| crystal | space group | functional | theoretical E_gap [eV] |
|---|---|---|---|
| In2PBi | R3m | r2SCAN+rVV10 | 0.0 |
| ordered Sn0.5Si0.5O2 | I4_1md | PBE0 | 4.7 |
| ordered AlP0.625As0.375 | Pm | DFT (PBEsol) | 1.6 |
| Zn2ZrTiO6 | C2/m | HSEsol | 3.8 |